Relaxed structures from a DFT study of a Ga vacancy near the interface of SiO2 on the polar faces of GaN

They can include metastable forms and reference structures, such as a clean host or a free molecule. Learned potentials proposed many of the starting structures, and made any amorphous part.

A periodic cell (Ga78H6N75O73Si33, charge +1, net moment 2 μB), relaxed in r2SCAN:
265
Lattice="11.4786 0 0 -0.4415 11.4701 0 0.483 -0.349 25.1699" pbc="T T T"
N 2.294 8.853 0.424
N 8.454 7.202 0.5
N 4.585 11.121 0.586
N 9.377 4.183 0.691
N 6.242 4.88 0.73
N 3.213 5.736 0.702
N 0.115 6.482 0.701
N 5.403 8.014 0.674
N 1.881 0.467 0.84
N 1.003 3.473 0.843
N 10.706 9.568 0.81
N 7.715 10.358 0.842
N 10.309 1.194 0.898
N 7.191 1.932 0.89
N 4.102 2.728 0.96
Ga 8.007 5.428 1.241
Ga 1.875 7.067 1.247
Ga 10.255 7.74 1.224
Ga 4.061 9.357 1.187
Ga 3.71 0.888 1.334
Ga 11.116 4.745 1.348
Ga 4.989 6.198 1.343
Ga 7.192 8.549 1.288
Ga 1.024 10.095 1.304
Ga 6.747 0.12 1.36
Ga 8.971 2.434 1.426
Ga 2.755 4.002 1.425
Ga 0.558 1.709 1.49
Ga 5.871 3.19 1.514
Ga 9.455 10.895 1.472
N 8.048 5.489 3.236
N 1.893 7.051 3.241
N 10.252 7.783 3.22
N 4.077 9.329 3.193
N 6.739 0.123 3.329
N 3.67 0.895 3.324
N 11.137 4.729 3.314
N 4.978 6.248 3.288
N 7.181 8.533 3.271
N 1.014 10.076 3.274
N 0.574 1.682 3.416
N 8.943 2.437 3.386
N 5.86 3.193 3.434
N 2.757 3.981 3.363
N 9.414 10.846 3.404
Ga 5.394 8.05 3.85
Ga 3.208 5.773 3.934
Ga 0.115 6.527 3.889
Ga 8.506 7.257 3.872
Ga 2.34 8.822 3.915
Ga 10.738 9.543 3.932
Ga 7.626 10.31 3.916
Ga 4.533 11.084 3.944
Ga 1.904 0.382 3.956
Ga 10.281 1.171 4.014
Ga 7.182 1.9 3.999
Ga 4.073 2.683 3.992
Ga 0.99 3.479 3.988
Ga 9.367 4.241 3.951
Ga 6.307 4.998 3.965
N 8.669 7.117 5.808
N 5.188 7.99 5.795
N 1.888 0.386 5.917
N 7.165 1.918 5.944
N 4.068 2.696 5.949
N 0.989 3.467 5.924
N 9.365 4.242 5.912
N 6.297 4.999 5.923
N 3.223 5.761 5.89
N 0.132 6.523 5.872
N 2.338 8.835 5.888
N 10.75 9.562 5.897
N 7.678 10.522 5.853
N 4.533 11.098 5.921
N 10.284 1.167 5.968
Ga 8.931 2.446 6.541
Ga 11.143 4.734 6.531
Ga 1.91 7.043 6.506
Ga 6.711 0.147 6.596
Ga 3.637 0.903 6.561
Ga 0.594 1.679 6.569
Ga 5.842 3.214 6.559
Ga 2.74 3.991 6.558
Ga 8.027 5.479 6.617
Ga 4.981 6.237 6.595
Ga 10.305 7.812 6.557
Ga 4.084 9.35 6.595
Ga 1.014 10.093 6.582
Ga 9.45 10.82 6.572
N 1.93 7.048 8.435
N 6.752 0.145 8.54
N 3.64 0.9 8.514
N 0.606 1.67 8.525
N 8.916 2.45 8.469
N 5.838 3.233 8.507
N 2.714 4.009 8.499
N 11.137 4.716 8.476
N 4.986 6.27 8.546
N 10.265 7.801 8.499
N 9.438 10.813 8.509
N 8.027 5.504 8.567
N 4.12 9.321 8.554
N 1.009 10.094 8.561
N 7.198 8.569 8.85
Ga 10.273 1.183 9.031
Ga 0.165 6.516 9.011
Ga 7.158 1.96 9.149
Ga 4.044 2.728 9.077
Ga 9.375 4.212 9.141
Ga 1.904 0.4 9.245
Ga 0.973 3.46 9.197
Ga 3.203 5.767 9.19
Ga 8.549 7.248 9.231
Ga 5.402 8.016 9.247
Ga 2.325 8.797 9.159
Ga 10.746 9.543 9.238
Ga 7.684 10.402 9.202
Ga 4.535 11.134 9.158
Ga 6.258 4.982 9.265
N 10.231 1.185 10.905
N 0.223 6.523 10.873
N 3.983 2.762 10.958
N 7.121 1.961 11.093
N 9.354 4.205 11.076
N 3.222 5.767 11.11
N 2.369 8.802 11.103
N 7.74 10.382 11.148
N 4.529 11.154 11.133
N 0.897 3.432 11.217
N 8.514 7.263 11.206
N 1.926 0.411 11.296
N 6.212 4.957 11.267
N 5.465 8.053 11.263
N 10.787 9.487 11.269
Ga 4.115 9.351 11.534
Ga 11.104 4.844 11.617
Ga 6.791 0.173 11.732
Ga 0.43 1.576 11.728
Ga 8.92 2.416 11.683
Ga 5.713 3.121 11.749
Ga 10.357 7.591 11.708
Ga 9.543 10.915 11.713
Ga 3.743 1.056 11.768
Ga 2.713 4 11.807
Ga 8.014 5.441 11.792
Ga 1.891 7 11.8
Ga 7.267 8.619 11.907
Ga 1.093 10.04 11.936
Ga 4.905 6.26 11.986
O 10.629 6.048 13.063
O 10.972 0.344 13.199
O 4.884 2.042 13.215
H 2.73 3.941 13.331
H 1.673 6.938 13.307
O 8.933 1.984 13.442
O 6.645 -0.173 13.464
O 8.186 5.297 13.575
O 7.409 8.931 13.697
O 1.478 9.78 13.673
O 4.808 6.362 13.803
Si 9.827 0.933 14.273
Si 9.608 5.579 14.26
Si 7.082 10.35 14.425
O 8.512 11.113 14.747
Si 4.967 2.43 14.825
O 6.067 3.642 14.869
O 3.174 8.083 14.893
O 10.153 4.245 14.959
Si 2.4 9.503 14.954
O 3.564 10.647 14.956
Si 3.934 6.674 15.133
O 3.516 2.918 15.336
O 2.817 5.49 15.327
O 9.631 6.833 15.28
O 10.582 1.683 15.484
O 5.447 1.203 15.748
O 0.988 3.5 15.686
O 6.112 10.24 15.731
Si 10.901 3.21 15.948
Si 2.497 4.025 15.941
O 7.376 5.851 16.03
Si 4.747 11.085 15.988
Si 6.784 4.323 16.163
O 1.552 9.573 16.313
Si 8.525 6.954 16.444
O 4.788 6.796 16.543
O 7.912 3.304 16.701
O 8.197 8.533 16.654
O 10.511 9.88 16.851
O 5.623 4.45 17.294
O 10.355 3.366 17.48
O 2.631 4.111 17.524
Si 0.501 9.597 17.514
Si 9.033 9.659 17.489
O 4.226 10.811 17.491
O 8.121 10.983 17.677
Si 5.273 5.94 17.859
O 9.122 6.478 17.87
Si 8.822 3.212 18.051
O 0.526 8.168 18.297
O 0.913 10.796 18.541
O 6.606 6.438 18.684
O 8.577 1.826 18.826
Si 2.751 4.871 18.927
O 4.066 5.826 18.921
Si 4.879 -0.172 19.023
Si 8.014 0.323 18.989
O 9.387 9.203 19.011
O 6.423 0.279 19.136
O 8.354 4.37 19.094
Si 8.138 5.978 19.063
O 1.46 5.806 19.204
O 3.992 1.164 19.285
Si 0.994 7.305 19.59
O 2.909 3.666 19.97
O 4.034 10.05 20.003
Si 1.197 -0.131 20.068
O 2.268 8.056 20.241
O 1.641 1.411 20.284
Si 3.123 2.105 20.289
O 8.15 11.084 20.336
Si 9.434 10.11 20.362
O 8.598 6.63 20.459
O 10.7 11.104 20.498
O 11.235 7.145 20.647
Si 2.875 9.385 20.936
O 1.693 10.481 21.064
Si 9.773 7.372 21.291
O 9.474 8.956 21.482
O 3.951 2.195 21.674
O 5.353 0.039 22.31
O 3.249 8.94 22.465
Si 4.831 1.471 22.795
O 9.672 6.753 22.816
O 5.735 8.954 23.393
O 4.92 4.462 23.494
O 11.065 4.576 23.531
O 2.324 5.032 23.544
O 1.12 7.642 23.494
O 6.046 2.226 23.574
O 9.765 2.218 23.612
O 8.365 4.417 23.629
O 6.973 6.553 23.64
O 1.119 1.193 23.725
O 7.786 -0.251 23.803
O 4.274 6.904 23.787
O 8.315 8.626 23.835
Si 2.283 8.701 23.761
O 9.913 10.645 23.825
Ga 5.599 10.696 23.752
O 3.704 1.015 23.945
Ga 6.604 3.994 23.944
Ga 0.76 5.891 23.9
Si 8.529 7.038 23.923
O 1.623 10.194 23.871
Si 9.791 3.759 24.032
Ga 10.854 0.889 24.084
Si 3.773 5.375 24.069
Si 5.734 7.551 24.065
Si 2.308 0.274 24.245
Si 8.444 10.163 24.233
H 7.644 1.556 25.033
H 1.496 3.071 24.988
H 11.138 9.345 24.963
H 4.668 2.405 25.114

A periodic cell (Ga78H6N75O73Si33, charge -1, net moment 2 μB), relaxed in r2SCAN:
265
Lattice="11.4786 0 0 -0.4415 11.4701 0 0.483 -0.349 25.1699" pbc="T T T"
N 2.288 8.88 0.417
N 8.454 7.234 0.49
N 4.587 11.147 0.574
N 9.376 4.211 0.683
N 6.242 4.909 0.715
N 3.212 5.764 0.695
N 0.111 6.508 0.704
N 5.403 8.044 0.659
N 1.883 0.495 0.839
N 1.003 3.503 0.842
N 10.707 9.599 0.805
N 7.716 10.385 0.814
N 10.309 1.22 0.892
N 7.193 1.958 0.875
N 4.104 2.758 0.951
Ga 8.006 5.46 1.248
Ga 10.251 7.771 1.237
Ga 4.064 9.383 1.2
Ga 3.717 0.917 1.34
Ga 4.991 6.231 1.35
Ga 1.874 7.093 1.259
Ga 7.188 8.579 1.303
Ga 1.023 10.123 1.319
Ga 6.751 0.146 1.362
Ga 8.97 2.463 1.431
Ga 2.758 4.032 1.433
Ga 11.113 4.772 1.361
Ga 0.557 1.738 1.495
Ga 5.876 3.219 1.512
Ga 9.448 10.919 1.477
N 8.054 5.523 3.227
N 1.897 7.084 3.235
N 10.253 7.817 3.217
N 7.182 8.563 3.247
N 4.083 9.361 3.179
N 6.746 0.153 3.315
N 3.678 0.928 3.315
N 11.14 4.763 3.316
N 4.985 6.277 3.274
N 1.018 10.107 3.275
N 0.577 1.716 3.411
N 8.947 2.471 3.379
N 5.87 3.223 3.422
N 2.763 4.016 3.362
N 9.413 10.877 3.395
Ga 3.223 5.815 3.948
Ga 0.118 6.567 3.9
Ga 8.497 7.299 3.895
Ga 5.399 8.078 3.926
Ga 2.358 8.852 3.929
Ga 10.736 9.576 3.942
Ga 7.621 10.325 3.936
Ga 4.543 11.108 3.947
Ga 1.912 0.417 3.954
Ga 10.281 1.2 4.018
Ga 7.186 1.926 4.006
Ga 4.086 2.717 3.992
Ga 0.996 3.515 3.996
Ga 9.366 4.277 3.963
Ga 6.311 5.035 3.97
N 8.667 7.168 5.808
N 5.309 8.057 5.8
N 7.682 10.555 5.841
N 1.9 0.431 5.905
N 7.174 1.954 5.942
N 4.087 2.733 5.938
N 0.997 3.506 5.927
N 9.371 4.276 5.914
N 6.305 5.037 5.914
N 3.23 5.797 5.888
N 0.138 6.571 5.869
N 2.347 8.874 5.885
N 10.752 9.605 5.898
N 4.543 11.133 5.908
N 10.294 1.206 5.96
Ga 3.662 0.933 6.541
Ga 8.94 2.482 6.543
Ga 2.766 4.041 6.535
Ga 11.147 4.788 6.522
Ga 1.924 7.083 6.506
Ga 6.73 0.164 6.592
Ga 0.598 1.714 6.558
Ga 5.864 3.262 6.557
Ga 8.031 5.544 6.608
Ga 5.018 6.358 6.555
Ga 10.29 7.851 6.561
Ga 4.164 9.331 6.554
Ga 1.035 10.125 6.551
Ga 9.43 10.858 6.565
N 1.926 7.083 8.447
N 6.776 0.191 8.533
N 3.67 0.952 8.492
N 0.622 1.712 8.52
N 8.94 2.49 8.473
N 5.875 3.276 8.507
N 2.757 4.061 8.47
N 11.153 4.776 8.466
N 5.008 6.318 8.529
N 10.286 7.848 8.512
N 4.134 9.358 8.534
N 1.043 10.143 8.521
N 9.439 10.882 8.497
N 8.052 5.546 8.561
N 7.221 8.619 8.682
Ga 10.28 1.223 9.043
Ga 0.166 6.563 9.047
Ga 4.079 2.778 9.053
Ga 1.014 3.53 9.119
Ga 9.391 4.259 9.135
Ga 2.355 8.84 9.132
Ga 4.564 11.164 9.12
Ga 1.945 0.434 9.187
Ga 7.184 1.988 9.153
Ga 6.282 5.042 9.247
Ga 3.244 5.826 9.168
Ga 8.484 7.352 9.163
Ga 5.508 8.087 9.166
Ga 10.764 9.632 9.152
Ga 7.675 10.358 9.174
N 10.291 1.242 10.945
N 4.03 2.813 10.937
N 0.179 6.571 10.957
N 7.159 1.995 11.11
N 0.976 3.512 11.098
N 9.389 4.224 11.058
N 3.235 5.824 11.093
N 2.373 8.847 11.082
N 7.758 10.436 11.145
N 4.551 11.192 11.096
N 8.531 7.31 11.219
N 10.82 9.608 11.152
N 1.973 0.455 11.278
N 6.254 5.013 11.275
N 5.477 8.088 11.261
Ga 0.544 1.7 11.503
Ga 10.329 7.795 11.459
Ga 4.137 9.38 11.478
Ga 11.137 4.827 11.648
Ga 6.811 0.195 11.731
Ga 3.794 1.1 11.735
Ga 8.955 2.454 11.729
Ga 5.756 3.173 11.723
Ga 9.532 10.956 11.72
Ga 2.756 4.058 11.767
Ga 8.079 5.482 11.788
Ga 1.9 7.051 11.812
Ga 7.264 8.672 11.877
Ga 1.101 10.087 11.903
Ga 4.924 6.318 11.969
O 4.88 2.046 13.194
O 10.785 0.044 13.305
H 2.716 3.949 13.287
H 1.737 6.97 13.318
O 11.038 5.4 13.36
O 6.559 -0.187 13.456
O 8.96 1.942 13.473
O 8.364 5.2 13.537
O 1.41 9.695 13.64
O 7.378 8.954 13.688
O 4.76 6.32 13.803
Si 9.76 0.817 14.323
Si 9.761 5.339 14.321
Si 6.978 10.337 14.437
Si 4.933 2.395 14.804
O 6.083 3.558 14.893
Si 2.325 9.448 14.928
O 3.442 10.638 14.94
O 8.315 11.152 14.924
O 3.156 8.057 14.95
Si 3.898 6.628 15.134
O 9.71 6.7 15.242
O 3.472 2.902 15.282
O 9.919 4.096 15.326
O 2.756 5.462 15.345
O 10.605 1.54 15.508
O 5.356 1.156 15.744
O 5.966 10.156 15.711
O 0.919 3.449 15.763
Si 2.445 3.981 15.927
O 7.42 5.719 16.021
Si 4.634 11.041 15.968
Si 10.857 3.04 16.075
Si 6.807 4.206 16.197
O 1.463 9.512 16.282
Si 8.588 6.822 16.391
O 4.774 6.712 16.542
O 8.211 8.399 16.611
O 7.858 3.144 16.809
O 10.444 9.853 16.874
O 5.626 4.37 17.304
O 2.669 4.027 17.507
Si 0.445 9.572 17.502
Si 8.963 9.56 17.474
O 4.111 10.773 17.477
O 10.347 3.076 17.637
O 8.013 10.855 17.71
O 9.146 6.362 17.849
Si 5.275 5.86 17.851
Si 8.787 3.056 18.143
O 0.487 8.164 18.328
O 0.887 10.789 18.501
O 6.618 6.353 18.671
O 8.476 1.697 18.946
Si 2.737 4.811 18.896
O 4.073 5.739 18.928
Si 4.775 -0.216 19.005
Si 7.917 0.189 19.029
Si 8.153 5.89 19.045
O 9.314 9.088 18.995
O 8.363 4.279 19.135
O 1.447 5.766 19.104
O 6.327 0.173 19.151
O 3.927 1.146 19.259
Si 0.976 7.241 19.569
Si 1.121 -0.191 20.041
O 2.805 3.619 19.967
O 3.907 10.03 19.999
O 2.262 7.947 20.247
O 1.609 1.326 20.331
Si 3.069 2.066 20.292
Si 9.381 10.017 20.33
O 8.606 6.565 20.438
O 8.044 10.916 20.363
O 10.595 11.085 20.387
O 11.238 7.027 20.639
Si 2.786 9.316 20.934
O 1.529 10.332 21.033
Si 9.781 7.296 21.28
O 9.536 8.889 21.458
O 3.938 2.184 21.647
O 5.333 0.041 22.312
O 3.208 8.925 22.457
Si 4.825 1.483 22.784
O 9.656 6.726 22.816
O 5.73 8.973 23.37
O 6.047 2.248 23.534
O 4.907 4.474 23.49
O 11.067 4.593 23.524
O 2.32 5.074 23.532
O 1.085 7.675 23.508
O 9.776 2.241 23.597
O 8.358 4.414 23.608
O 6.975 6.582 23.633
O 1.12 1.218 23.719
O 7.786 -0.233 23.769
O 4.28 6.921 23.774
Si 2.261 8.722 23.779
O 8.334 8.655 23.792
Ga 5.598 10.712 23.757
O 9.913 10.676 23.795
O 3.697 1.056 23.938
Ga 6.597 4.014 23.945
Ga 0.751 5.915 23.916
Si 8.528 7.069 23.923
O 1.634 10.231 23.856
Si 9.788 3.78 24.029
Ga 10.856 0.914 24.093
Si 3.77 5.4 24.071
Si 5.734 7.578 24.062
Si 8.447 10.189 24.215
Si 2.308 0.305 24.252
H 7.653 1.581 25.019
H 1.494 3.102 24.988
H 11.141 9.371 24.958
H 4.659 2.435 25.105

A periodic cell (Ga78H6N75O73Si33, charge +2, net moment 1 μB), relaxed in r2SCAN:
265
Lattice="11.4786 0 0 -0.4415 11.4701 0 0.483 -0.349 25.1699" pbc="T T T"
N 2.299 8.853 0.417
N 8.459 7.208 0.503
N 4.59 11.124 0.591
N 9.383 4.187 0.687
N 6.25 4.893 0.726
N 3.224 5.734 0.7
N 0.12 6.482 0.695
N 5.406 8.019 0.669
N 1.887 0.466 0.837
N 1.007 3.473 0.844
N 10.709 9.568 0.813
N 7.72 10.363 0.843
N 10.314 1.195 0.895
N 7.196 1.938 0.885
N 4.103 2.725 0.944
Ga 1.877 7.068 1.249
Ga 10.262 7.741 1.229
Ga 4.062 9.357 1.194
Ga 3.711 0.888 1.345
Ga 8.021 5.435 1.253
Ga 7.198 8.555 1.295
Ga 1.026 10.094 1.309
Ga 6.756 0.126 1.37
Ga 8.98 2.438 1.43
Ga 2.757 4 1.431
Ga 11.122 4.746 1.353
Ga 4.994 6.21 1.353
Ga 0.561 1.709 1.493
Ga 5.874 3.194 1.505
Ga 9.46 10.896 1.478
N 8.053 5.49 3.238
N 1.899 7.052 3.239
N 10.258 7.783 3.222
N 4.083 9.331 3.195
N 6.743 0.128 3.33
N 3.674 0.897 3.325
N 11.143 4.731 3.316
N 4.983 6.252 3.291
N 7.185 8.536 3.274
N 1.02 10.077 3.276
N 0.58 1.683 3.416
N 8.949 2.44 3.385
N 5.863 3.197 3.422
N 2.763 3.983 3.364
N 9.42 10.848 3.405
Ga 3.212 5.775 3.939
Ga 0.12 6.528 3.894
Ga 8.511 7.259 3.877
Ga 5.401 8.054 3.859
Ga 2.345 8.822 3.92
Ga 10.742 9.544 3.936
Ga 7.631 10.316 3.919
Ga 4.538 11.087 3.949
Ga 1.908 0.383 3.961
Ga 10.286 1.173 4.019
Ga 7.186 1.906 4
Ga 4.08 2.685 3.996
Ga 0.995 3.48 3.992
Ga 9.373 4.242 3.957
Ga 6.312 5 3.969
N 8.673 7.112 5.811
N 5.202 7.992 5.804
N 7.685 10.54 5.85
N 1.893 0.387 5.92
N 7.168 1.926 5.942
N 0.994 3.468 5.928
N 9.371 4.242 5.915
N 6.3 5.001 5.925
N 3.227 5.764 5.894
N 0.136 6.524 5.877
N 2.347 8.835 5.892
N 10.756 9.562 5.899
N 4.538 11.101 5.922
N 10.289 1.169 5.97
N 4.073 2.698 5.951
Ga 8.936 2.447 6.545
Ga 11.147 4.735 6.535
Ga 1.914 7.044 6.51
Ga 6.715 0.156 6.597
Ga 3.641 0.904 6.565
Ga 0.599 1.68 6.574
Ga 5.847 3.216 6.564
Ga 2.745 3.992 6.561
Ga 8.032 5.477 6.621
Ga 4.986 6.238 6.601
Ga 10.306 7.814 6.562
Ga 4.093 9.354 6.601
Ga 1.019 10.094 6.587
Ga 9.455 10.823 6.575
N 1.932 7.049 8.443
N 6.755 0.146 8.54
N 3.643 0.901 8.516
N 0.609 1.671 8.53
N 8.919 2.45 8.472
N 5.842 3.233 8.51
N 2.717 4.01 8.506
N 11.141 4.716 8.483
N 10.268 7.801 8.503
N 9.441 10.813 8.51
N 8.03 5.503 8.569
N 4.987 6.27 8.553
N 4.124 9.322 8.558
N 1.012 10.095 8.564
N 7.199 8.566 8.851
Ga 10.275 1.182 9.036
Ga 0.164 6.517 9.012
Ga 4.05 2.726 9.079
Ga 9.377 4.211 9.147
Ga 7.162 1.959 9.153
Ga 0.975 3.458 9.203
Ga 3.206 5.766 9.187
Ga 8.55 7.247 9.234
Ga 2.329 8.803 9.159
Ga 10.748 9.544 9.241
Ga 7.686 10.401 9.202
Ga 4.539 11.136 9.162
Ga 1.907 0.402 9.251
Ga 6.262 4.98 9.27
Ga 5.405 8.017 9.255
N 10.233 1.185 10.908
N 0.225 6.525 10.879
N 3.987 2.761 10.961
N 7.123 1.96 11.096
N 9.359 4.204 11.081
N 3.225 5.765 11.122
N 2.374 8.807 11.107
N 7.741 10.38 11.148
N 4.531 11.155 11.134
N 0.899 3.431 11.229
N 8.517 7.261 11.207
N 1.928 0.413 11.301
N 6.215 4.955 11.27
N 5.466 8.052 11.267
N 10.787 9.487 11.269
Ga 4.122 9.354 11.542
Ga 11.104 4.843 11.628
Ga 6.795 0.171 11.737
Ga 0.428 1.571 11.741
Ga 8.922 2.415 11.69
Ga 10.354 7.596 11.715
Ga 9.542 10.914 11.716
Ga 3.747 1.054 11.775
Ga 5.718 3.118 11.755
Ga 2.717 3.992 11.8
Ga 8.017 5.44 11.795
Ga 1.895 7.01 11.77
Ga 7.27 8.617 11.909
Ga 1.089 10.045 11.937
Ga 4.919 6.261 11.99
O 10.642 6.053 13.072
O 10.971 0.342 13.203
O 4.883 2.035 13.216
H 2.745 3.939 13.33
H 1.683 6.938 13.296
O 8.925 1.975 13.445
O 6.195 11.278 13.463
O 8.194 5.297 13.575
O 7.412 8.919 13.698
O 1.459 9.76 13.672
O 4.819 6.357 13.804
Si 9.821 0.926 14.278
Si 9.613 5.577 14.266
Si 7.079 10.337 14.427
O 8.507 11.103 14.746
Si 4.965 2.418 14.828
O 6.064 3.63 14.873
O 3.151 8.059 14.87
O 10.158 4.238 14.954
Si 2.385 9.487 14.95
O 3.557 10.623 14.951
Si 3.929 6.661 15.123
O 3.512 2.907 15.335
O 2.807 5.473 15.287
O 9.633 6.826 15.29
O 10.572 1.675 15.491
O 5.434 1.185 15.747
O 0.986 3.482 15.685
O 6.105 10.223 15.729
Si 2.49 4.017 15.93
Si 10.896 3.202 15.951
O 7.369 5.846 16.03
Si 4.739 11.065 15.982
Si 6.78 4.317 16.166
O 1.541 9.553 16.309
Si 8.518 6.949 16.447
O 4.766 6.784 16.54
O 8.182 8.527 16.649
O 7.909 3.3 16.704
O 10.495 9.871 16.847
O 5.618 4.447 17.296
O 10.353 3.367 17.482
O 2.628 4.144 17.51
Si 0.483 9.583 17.505
Si 9.016 9.654 17.485
O 4.217 10.788 17.487
O 8.104 10.979 17.673
Si 5.269 5.938 17.859
O 9.115 6.477 17.874
Si 8.82 3.21 18.053
O 0.511 8.158 18.293
O 0.9 10.779 18.535
O 6.601 6.438 18.684
O 8.579 1.823 18.827
Si 2.746 4.888 18.921
O 4.066 5.833 18.927
Si 4.867 -0.162 19.006
Si 8.001 0.325 18.981
O 9.367 9.196 19.007
O 6.406 0.302 19.123
O 8.348 4.366 19.096
Si 8.132 5.974 19.065
O 3.966 1.17 19.247
O 1.459 5.817 19.219
Si 0.983 7.315 19.594
O 2.898 3.67 19.953
O 4.028 10.089 20.031
Si 1.166 -0.132 20.05
O 1.594 1.42 20.229
Si 3.076 2.101 20.236
O 2.251 8.081 20.246
O 8.123 11.079 20.331
Si 9.407 10.105 20.356
O 8.592 6.619 20.467
O 10.676 11.096 20.492
O 11.228 7.157 20.654
Si 2.855 9.41 20.936
O 1.68 10.516 21.066
Si 9.764 7.376 21.29
O 9.447 8.956 21.482
O 3.875 2.148 21.647
O 5.482 0.104 22.305
O 3.243 8.985 22.474
Si 4.78 1.475 22.757
O 9.68 6.766 22.825
O 5.712 8.957 23.386
O 5.973 2.301 23.517
O 4.933 4.454 23.476
O 11.082 4.562 23.52
O 2.332 5.004 23.548
O 1.142 7.619 23.476
O 9.761 2.212 23.618
O 8.395 4.425 23.602
O 6.978 6.541 23.647
O 1.127 1.2 23.726
O 7.784 -0.242 23.813
O 4.297 6.876 23.761
O 8.283 8.63 23.837
Si 2.271 8.704 23.761
O 9.912 10.643 23.821
Ga 5.601 10.689 23.79
O 3.718 0.931 23.906
Ga 0.768 5.88 23.896
Si 8.539 7.048 23.928
O 1.571 10.178 23.881
Si 9.809 3.754 24.03
Ga 6.643 4.104 23.95
Ga 10.859 0.887 24.083
Si 3.771 5.365 24.079
Si 5.74 7.555 24.064
Si 2.291 0.253 24.246
Si 8.445 10.167 24.236
H 7.68 1.553 25.029
H 1.497 3.071 24.99
H 11.142 9.348 24.967
H 4.658 2.402 25.099
